First-principles data

| compound | symmetry | system | experiment | method | remark | result |
|---|---|---|---|---|---|---|
| BaTe3 | P-421m | (101) surface | - | HSE06, as a correction to r2SCAN | - | ionisation potential at the HSE06 level 5.15 eV; depth of the HSE06 conduction band minimum below the vacuum level 3.63 eV |
| copper manganese chloride CuMnCl3 | R-3 | (0001) surface | - | HSE06, as a correction to r2SCAN+U+rVV10 | - | ionisation potential at the HSE06 level 6.85 eV; depth of the HSE06 conduction band minimum below the vacuum level 2.78 eV |
| CrVO4-type InPO4 | Cmcm | (112) surface | - | HSE06, as a correction to r2SCAN+rVV10 | - | ionisation potential at the HSE06 level 9.21 eV; electron affinity χ of the lowest-energy surface calculated with HSE06 4.67 eV |
| (10-10)-oriented hexagonal strontium nickelate surface | - | - | - | HSE06, as a correction to r2SCAN+U+rVV10 | the crystal distorts in a learned potential | ionisation potential at the HSE06 level 5.53 eV; electron affinity χ of the lowest-energy surface calculated with HSE06 2.50 eV |
| (0001)-oriented tungsten(IV) selenide surface | P63/mmc | - | ionisation energy = 5.3 eV ((0001) face, photoemission); WSe2 (P63/mmc): electron affinity = 4 eV (n-type) | HSE06, as a correction to r2SCAN+rVV10 | - | ionisation potential at the HSE06 level 4.97 eV; electron affinity χ of the lowest-energy surface calculated with HSE06 3.75 eV |
| wolframite-type MnMoO4 | P2/c | (010) surface | - | HSE06, as a correction to r2SCAN+U+rVV10 | - | ionisation potential at the HSE06 level 6.41 eV; depth of the HSE06 conduction band minimum below the vacuum level 3.97 eV |
| magnesium cadmium telluride MgCd2Te3 | Cc | (010) surface | - | HSE06, as a correction to r2SCAN+rVV10 | - | ionisation potential at the HSE06 level 5.99 eV; electron affinity χ of the lowest-energy surface calculated with HSE06 3.86 eV |
| (010)-oriented F5Li2NbO surface | Cm | atoms: as cut, against: InP | - | HSE06, as a correction to r2SCAN+rVV10 | - | ionisation potential at the HSE06 level 8.53 eV; depth of the HSE06 conduction band minimum below the vacuum level 2.43 eV |
| (001)-oriented double perovskite strontium nickel molybdate surface | I4/m | - | - | HSE06, as a correction to r2SCAN+U+rVV10 | from the mean of two faces 1.9 eV apart | ionisation potential at the HSE06 level 5.96 eV; depth of the HSE06 conduction band minimum below the vacuum level 2.55 eV |
| BiGaO3 | Pcca | (012) surface, against: GaAs | - | HSE06, as a correction to r2SCAN | - | ionisation potential at the HSE06 level 7.03 eV; depth of the HSE06 conduction band minimum below the vacuum level 3.94 eV |
| ZnNi9O10 | P-1 | (2-21) surface | - | HSE06, as a correction to r2SCAN+U+rVV10 | - | ionisation potential at the HSE06 level 5.63 eV; electron affinity χ of the lowest-energy surface calculated with HSE06 1.46 eV |
| Zn3BeTe4 | P-43m | (110) surface | - | HSE06, as a correction to r2SCAN+rVV10 | - | ionisation potential at the HSE06 level 5.61 eV; electron affinity χ of the lowest-energy surface calculated with HSE06 2.85 eV |
| Ca3Al2P4 | C2/c | (10-1) surface | - | HSE06, as a correction to r2SCAN+rVV10 | - | ionisation potential at the HSE06 level 4.29 eV; electron affinity χ of the lowest-energy surface calculated with HSE06 2.39 eV |
| (100)-oriented ordered ZnSe0.5S0.5 surface | P-4m2 | - | - | HSE06, as a correction to r2SCAN+rVV10 | - | ionisation potential at the HSE06 level 6.41 eV; electron affinity χ of the lowest-energy surface calculated with HSE06 3.56 eV |
| (001)-oriented oxalonitrile surface | Pa-3 | atoms: as cut, against: Si | - | HSE06, as a correction to r2SCAN+rVV10 | - | ionisation potential at the HSE06 level 10.09 eV; depth of the HSE06 conduction band minimum below the vacuum level 3.72 eV |
| (102)-oriented InSSe surface | P21/c | - | - | HSE06, as a correction to r2SCAN+rVV10 | - | ionisation potential at the HSE06 level 6.38 eV; depth of the HSE06 conduction band minimum below the vacuum level 4.39 eV |
| (010)-oriented wurtzite-kesterite CZSiS surface | - | atoms: as cut | - | HSE06, as a correction to r2SCAN+rVV10 | - | ionisation potential at the HSE06 level 5.26 eV; depth of the HSE06 conduction band minimum below the vacuum level 2.16 eV |
| nickel uranium oxide NiUO4 | Imma | (001) surface | - | HSE06, as a correction to r2SCAN+U+rVV10 | - | ionisation potential at the HSE06 level 7.62 eV; electron affinity χ of the lowest-energy surface calculated with HSE06 4.41 eV |
| (100)-oriented orthorhombic calcium titanium trioxide surface | - | - | - | HSE06, as a correction to r2SCAN+rVV10 | about 0.3 eV less on a face of like energy | ionisation potential at the HSE06 level 7.56 eV; depth of the HSE06 conduction band minimum below the vacuum level 3.62 eV |
| (100)-oriented dibismuth triselenide surface | Pnma | - | - | HSE06, as a correction to r2SCAN+rVV10 | - | ionisation potential at the HSE06 level 5.52 eV; depth of the HSE06 conduction band minimum below the vacuum level 4.10 eV |
| (100)-oriented GeRb2Te4Zn surface | I-42m | - | - | HSE06, as a correction to r2SCAN+rVV10 | - | ionisation potential at the HSE06 level 5.52 eV; depth of the HSE06 conduction band minimum below the vacuum level 4.40 eV |
| (110)-oriented HfO6Si2 surface | C2/c | - | - | HSE06, as a correction to r2SCAN | about 1.2 eV more on a face of like energy | ionisation potential at the HSE06 level 8.25 eV; depth of the HSE06 conduction band minimum below the vacuum level 0.81 eV |
| (100)-oriented GeLi2SrTe4 surface | I-42m | - | - | HSE06, as a correction to r2SCAN+rVV10 | about 1.1 eV less on a face of like energy | ionisation potential at the HSE06 level 5.73 eV; depth of the HSE06 conduction band minimum below the vacuum level 5.14 eV |
| (110)-oriented β-bismuth tetratitanate surface | - | - | - | HSE06, as a correction to r2SCAN+rVV10 | - | ionisation potential at the HSE06 level 6.89 eV; depth of the HSE06 conduction band minimum below the vacuum level 3.30 eV |
| liberite (lithium beryllium silicate) | - | (010) surface, atoms: as cut, against: water | - | HSE06, as a correction to r2SCAN+rVV10 | - | ionisation potential at the HSE06 level 7.47 eV; depth of the HSE06 conduction band minimum below the vacuum level -0.61 eV |
| (120)-oriented Ba3OSb2 surface | Pbam | - | - | HSE06, as a correction to r2SCAN+rVV10 | - | ionisation potential at the HSE06 level 3.41 eV; depth of the HSE06 conduction band minimum below the vacuum level 2.46 eV |
| YMoO3 | Pnma | (121) surface | - | HSE06, as a correction to r2SCAN+U+rVV10 | about 0.6 eV less on a face of like energy | ionisation potential at the HSE06 level 4.72 eV; depth of the HSE06 conduction band minimum below the vacuum level 1.91 eV |
| gold scandium oxide AuSc3O6 | P-1 | (001) surface | - | HSE06, as a correction to r2SCAN | - | ionisation potential at the HSE06 level 7.99 eV; depth of the HSE06 conduction band minimum below the vacuum level 4.42 eV |
| (001)-oriented tellurium pentoxide surface | P21 | - | - | HSE06, as a correction to r2SCAN+rVV10 | - | ionisation potential at the HSE06 level 8.20 eV; electron affinity χ of the lowest-energy surface calculated with HSE06 4.80 eV |
| (102)-oriented BaFPZn surface | P4/nmm | - | - | HSE06, as a correction to r2SCAN+rVV10 | - | ionisation potential at the HSE06 level 3.83 eV; electron affinity χ of the lowest-energy surface calculated with HSE06 2.60 eV |
| (102)-oriented AlBCu2Se4 surface | I-4 | against: water | - | HSE06, as a correction to r2SCAN+rVV10 | - | ionisation potential at the HSE06 level 5.85 eV; depth of the HSE06 conduction band minimum below the vacuum level 3.22 eV |
| (010)-oriented AlCuSeTe surface | Cc | - | - | HSE06, as a correction to r2SCAN+rVV10 | - | ionisation potential at the HSE06 level 5.74 eV; depth of the HSE06 conduction band minimum below the vacuum level 3.53 eV |